Simulation summary

We ran BEEF-vdW + harmonic transition-state theory on rescaled rev-vdW-DF2 geometries and vibrations on N diffusion toward the bulk at the Cu(100) surface (1.7 N atoms/nm², from its most stable site on the surface to that up to 2.15 Å deep) and found that its decadic logarithm of the 200 °C rate coefficient in s⁻¹ is -4.9, its decadic logarithm of the 300 °C rate coefficient in s⁻¹ is -1.8 and its decadic logarithm of the 400 °C rate coefficient in s⁻¹ is 0.4.
We ran harmonic transition-state theory on r2SCAN+rVV10//rev-vdW-DF2 on the dissociation of adsorbed SiH2Cl2 into adsorbed SiH2Cl and Cl on the I-covered, Si-terminated NbSi2(10-12) surface (5.2 I nm⁻²) (1.53 nm² cell) (remark: the same calculation in rev-vdW-DF2 missed its lab check on clean surfaces' barriers; the surface itself rearranges) and found that its log10(kf/s⁻¹) at 200 °C is -1.6, its log10(kf/s⁻¹) at 300 °C is 0.7, its log10(kf/s⁻¹) at 400 °C is 2.3, its log10 of the reverse reaction rate per site in s⁻¹ at unit coverages and 300 °C is -4.0 and its log10 of the reactive sticking probability at 300 °C, assuming no blocking by the layer is -10.8.
When tetragonal ZrO2 (P42/nmc) with cation sites 6.25% occupied by Sc and O sites 1.56% vacant for compensation and 1.56% vacant uncompensated (stress-free, one quasi-random Zr30Sc2O62 cell) is calculated with HSE06 on r2SCAN+rVV10 geometries (remark: not checked against measurements), the HOMO offset relative to the polar orthorhombic Pca2_1 phase, with levels aligned at the anions is 0.49 eV and the CBO with respect to the polar Pca21 phase, aligned at the anions is 0.37 eV.
We ran r2SCAN + T-matrix and Boltzmann transport on a beryllium dopant on a gallium site in beta-gallium oxide (tetrahedral Ga site, charge -1, no free-carrier scattering, averaged over directions) (remark: this method missed its lab check on dopants that give free carriers; the defect's scattering is probably a little low; the change in the bonds probably reaches beyond the atoms calculated) and found that its defect concentration nd that lowers κL by 10% at room temperature is 1.3e+20 cm^-3.
When the gas-phase EI fragmentation C2H6 + e⁻ → [CH3]⁺ + CH3 + 2e⁻ (parent molecule: ethane) is calculated with CCSD(T)//ωB97X-D3(BJ), the thermodynamic threshold energy at 0 K is 13.58 eV.
When the surface reaction Mo(CH2CHCH2)(ads) + O(ads) → Mo(CH2CCH2)(ads) + OH(ads) on Mo(111) is calculated with optB88-vdW//rev-vdW-DF2 (remark: this method puts whole depositions too far uphill), the reaction energy with each species adsorbed separately is 0.62 eV.
We ran LAK on r2SCAN geometries on an In atom (bonded to 5 O; to 6 O without the defect; 3.37 Å from the defect) at an O vacancy holding one H (charge -1; as H on metal; the missing O was bonded to 2 In and 1 Ga; nearest metals In at 1.6 Å, In at 2.0 Å, In at 2.9 Å, In at 3.5 Å and Ga at 3.5 Å) in amorphous InGaZnO4 with a low mass density of 5.24 g cm⁻³ (remark: such values missed their lab check, which had only other elements; a learned potential made the glass; metals trap two of the electrons, and in HSE06 such forms are almost never as stable as charge +1) and found that its quadrupole coupling constant C_Q of ¹¹⁵In is 278 MHz.
We ran DD-RSH-CAM on a beryllium dopant on a silicon site in beta-silicon nitride [P63/m, #176] and found that its d_min(Be–N), q = 0 is 1.70 angstrom, its off-centre displacement of the Be atom at charge 0 is 0.08 angstrom, its d_min(Be–N), q = -1 is 1.72 angstrom, its off-centre displacement of the Be atom at charge -1 is 0.09 angstrom, its d_min(Be–N), q = -2 is 1.74 angstrom and its off-centre displacement of the Be atom at charge -2 is 0.00 angstrom.
We ran transition-state theory on rev-vdW-DF2//r2SCAN+rVV10 on the reaction OH* + BuNH2 → C4H10N* + H2O (BuNH2 = butylamine) on methylated amorphous SiO2 (a model of SiOCH), with 2.8 Si-CH3 and 1.4 OH per nm² (1.45 nm² cell, gas at 10 Pa) (remark: this method missed its lab check on sticking probabilities; one patch of a glass that a learned potential made; the slab may have a lower form) and found that its log10 of the net rate per site in s⁻¹ at 150 °C, ignoring competing reactions is -7.0, its log10 of the net rate per site in s⁻¹ at 250 °C, ignoring competing reactions is -5.9, its log10 of the net rate per site in s⁻¹ at 350 °C, ignoring competing reactions is -5.2 and its log10 of the net rate per site in s⁻¹ at 450 °C, ignoring competing reactions is -4.6.
When monoclinic P21/c Hf0.25Zr0.75O2 (stress-free, one quasi-random Zr24Hf8O64 cell) is calculated with r2SCAN+rVV10 (remark: not checked against measurements), the E − E_Pca2_1 is -36.4 meV per formula unit.
When the gas-phase dissociative ionization e⁻ + RuMeCl → RuMe⁺ + Cl + 2 e⁻ is calculated with B2GP-PLYP-D3(BJ)//ωB97X-D3(BJ) (remark: not checked against measurements; a ground state's spin is unsure), the thermodynamic threshold energy at 0 K is 11.06 eV.
When the reaction Al(CH3)3Cl* + Rh(PF3)2* → Rh(CH3)(PF3)2* + Al(CH3)2Cl* on Rh(211) is calculated with harmonic transition-state theory on r2SCAN+rVV10//rev-vdW-DF2 (remark: the same calculation in rev-vdW-DF2 missed its lab check on barriers; only an estimate, as no saddle converged; the slab's lower magnetic state isn't used), the log10 of the reverse reaction rate per site in s⁻¹ at unit coverages and 300 °C is -5.3.
We ran r2SCAN+rVV10 on one Ca atom on a free-standing trigonal-prismatic (1H) MoS2 monolayer lacking one S atom in the upper face and the S atom directly beneath it (remark: this method missed its lab check) and found that its depth of the deepest binding site below the free-atom energy (positive if bound) is 3.90 eV, its energy of the transition state for crossing the sheet, with the free atom as zero is 2.13 eV, its formation energy at the most stable site, referenced to bulk Ca is -1.66 eV, its saddle-point energy for Ca permeation through the sheet, relative to bulk Ca is 4.37 eV, its energy of the most strongly bound site measured from the adatom state on the pristine sheet is -2.13 eV and its ETS for penetration vs. adatom on the pristine sheet is 3.89 eV.
We ran PBEsol + SOC + Boltzmann transport on fluorite AuAl2(110) with 16.3 O atoms per nm², deposited at random and annealed (mean of 2 samples, 153 Å² surface cell) (remark: the same calculation in r2SCAN missed its lab check on pure metals; the bare face reconstructs in this cell) and found that its 1 - p (0 for a specular surface) is 0.882, its direction-averaged (ρ − ρ_bulk)·d per surface of a thick film is 17.60 μΩ cm nm, its Δρ·d per surface, thick-film limit, I ∥ [1-10] is 20.19 μΩ cm nm and its Δρ·d per surface, thick-film limit, I ∥ [001] is 14.99 μΩ cm nm.
We ran r2SCAN + Boltzmann transport with a constant mean free path on hexagonal Ni2Ge (dinickel germanide) [P63/mmc, #194] (r2SCAN structure) (remark: this method missed its lab check; the lattice has imaginary phonons at 295 K in one or more functionals) and found that its ordinary Hall coefficient for B ∥ a and ωcτ ≪ 1 at 295 K (RH < 0 for electrons) is 0.569 ×10⁻¹⁰ m³/C, its low-field ordinary Hall coefficient RH at 295 K for B ∥ c is 0.901 ×10⁻¹⁰ m³/C and its orientationally averaged weak-field ordinary Hall coefficient at 295 K is 0.680 ×10⁻¹⁰ m³/C.
When the surface reaction CCC(CH3)CO(ads) + O(ads) → CCC(CH2)CO(ads) + OH(ads) on Ru(10-15) is calculated with r2SCAN+rVV10//rev-vdW-DF2 (remark: the same calculation in rev-vdW-DF2 missed its lab check), the transition-state energy relative to the separately adsorbed reactants is 1.42 eV.
We ran PBEsol on r2SCAN+rVV10 geometries on Sr in place of Hf at the 180° domain wall on (100) in polar orthorhombic (Pca21) HfO2 (with the tetragonal pattern reversed and the polar layers in register, charge -2, defect at (0, 0, 0) of the non-polar parent's cell, one defect per 51 Å² of wall, wall moving with oxygen crossing the cation plane) (remark: not checked against measurements; uncorrected for its images' field, which can attract the wall) and found that its energy barrier for the domain wall to step through the defect in the easier direction is 0.088 eV, its domain-wall step barrier through the defect, harder direction is 0.316 eV, its highest overall energy barrier for domain-wall motion past the defect in the easier direction is 0.456 eV and its overall energy barrier for the domain wall to pass the defect, harder direction is 0.518 eV.
When zinc blende AlN with Zr on 12.5% of the cation sites and compensating vacancies on 4.17% of the cation sites (stress-free, one quasi-random Al40Zr6N48 cell) is calculated with r2SCAN+rVV10 (remark: not checked against measurements), the a is 4.434 angstrom.
We ran B2GP-PLYP-D3(BJ)//ωB97X-D3(BJ) on the gas-phase dissociative electron attachment e⁻ + AlH3(PMe3) → AlH2(PMe3) + H⁻ (remark: not checked against measurements) and found that its thermodynamic threshold energy at 0 K is 3.03 eV.
When gaseous AcOnBu⁺ (doublet, rearranged, cation of: butyl acetate) is calculated with ωB97X-D3(BJ), the E_ZPE is 4.720 eV.
We ran transition-state theory on r2SCAN+rVV10 on the reaction O-H* + HfCp2Cl2 → O-Hf(C5H5)2Cl* + HCl (HfCp2Cl2 = dichlorobis(cyclopentadienyl)hafnium) at a full inhibitor layer of butanethiol (bound by BuSH + OH* → C4H9S* + H2O; 3.3 per nm²), less one molecule per cell, on amorphous HfO2 with 6.7 OH per nm² (1.19 nm² cell, gas at 10 Pa) (remark: not checked against measurements; from a constrained structure, not a true saddle; one patch of a glass that a learned potential made; with estimated vibrations) and found that its log10 of the net rate per site in s⁻¹ at 150 °C, ignoring competing reactions is 3.1, its log10 of the net rate per site in s⁻¹ at 250 °C, ignoring competing reactions is 2.7 and its log10 of the net rate per site in s⁻¹ at 350 °C, ignoring competing reactions is 2.5.
We ran ωB97M-V//ωB97X-D3(BJ) on gaseous PtMe (name: methylplatinum) and found that its Pt 6s component of the MO hosting the attached electron after geometry relaxation of the anion is 61 %, its Pt 5d component of the MO hosting the attached electron after geometry relaxation of the anion is 33 %, its C 2p component of the MO hosting the attached electron after geometry relaxation of the anion is 5 % and its rms radius of the added electron's orbital at the anion equilibrium geometry is 1.8 angstrom.
When HNMe2 adsorbed on Ge(100)-(2×1), with one H on each dimer atom (coverage 0.78 per nm², intact) is calculated with r2SCAN+rVV10 (remark: not checked against measurements), the Ead (negative values indicate attraction to the surface) is -0.31 eV.
We ran TASK on nitrogen substituting for oxygen near the interface of amorphous Al2O3 on amorphous InGaZnO4 (0.2 Å into the amorphous InGaZnO4 from interface 1) (remark: one site in one model; a metastable level in HSE06; the glass itself may hold the carrier; the same calculation in HSE06 missed its lab check) and found that its thermodynamic transition level ε(+1/0) relative to the valence band maximum of amorphous InGaZnO4 is 0.92 eV.
We ran HSE06 on an O vacancy near the interface of Si4O5N2 on Si(001) (0.8 Å into the amorphous Si4O5N2 from interface 1, total charge +1, reaction: among the atoms of Si-H-Si, a step that breaks Si-H and forms N-H) (remark: one path at one site in one model; a more direct path may be much lower; not checked against measurements) and found that its forward activation energy is 3.11 eV and its reverse barrier is 1.74 eV.
When dissociative ionization of gas-phase RuO3F2 by electron impact to give RuO3F⁺ + F + 2e⁻ is calculated with PBE0-D3(BJ)//ωB97X-D3(BJ) (remark: not checked against measurements; the double hybrid and the other functionals disagree), the thermodynamic threshold energy at 0 K is 12.16 eV.
We ran PBEsol + Landauer transport on the bcc Mo(001) / bcc W(001) junction (listed from the bottom up, strained by up to 0.3%, close-packed rows parallel) (remark: the same calculation in r2SCAN missed its lab check; an idealized interface) and found that its resistance–area product (RA) is 0.221 fΩ m², its R̄ (incident from bottom Mo) is 30.8 %, its 1 − T̄ for electrons incident from the upper W (T̄ = mean transmission probability) is 8.13 % and its conductance per area from the Landauer formula is 0.8813 ×10¹⁵ S/m².
We ran r2SCAN+rVV10 on tetragonal (P42/nmc) Hf0.5Zr0.5O2 with In on 6.25% of the cation sites and Ta on 6.25% of the cation sites (stress-free, one quasi-random Hf14Zr14In2Ta2O64 cell) (remark: not checked against measurements) and found that its pseudocubic lattice parameter, shortest axis is 5.064 angstrom, its intermediate pseudocubic lattice parameter is 5.070 angstrom and its length of the longest pseudocubic cell edge is 5.207 angstrom.
When an H2O impurity (one molecule, intact or as two OH) in amorphous 2:1:2 In-Ga-Zn oxide (at a site beside a void where it rests at charge 0 as a whole molecule, with O bonded to Zn at 2.07 Å, Fermi level at the conduction band minimum, against water vapour) is calculated with r²SCAN (remark: a learned potential made the glass; not checked against measurements, and a related check on crystals missed; without dispersion; one site in one model), the charged-state formation energy (q = 0) is -0.51 eV.
We ran HSE06 on O on S's site beside O on S's site in the same plane in free-standing monolayer 2H-MoS2 (remark: not checked against measurements) and found that its binding energy Eb for neutral defects (isolated defects minus complex) is -0.03 eV.
When the gas-phase reaction [Pb(OtBu)2]2 → 2 Pb(OtBu)2 is calculated with r2SCAN-D4//PBE0-D3(BJ) (remark: not checked against measurements), the 298 K dissociation enthalpy is 174.6 kJ/mol.
We ran rev-vdW-DF2 on H in place of one Si atom 2.5 Å below the Si-terminated tetragonal WSi2(112) surface (H sits at the side of the vacancy, whose formation is included) and found that its perpendicular height of hydrogen measured from the outermost atoms of the clean surface is -3.36 angstrom, its H off-centering distance is 1.07 angstrom, its shortest H–W distance is 1.87 angstrom, its shortest H–Si distance is 2.28 angstrom, its net Bader charge of H is -0.29 e and its largest atomic displacement in the host lattice is 0.90 angstrom.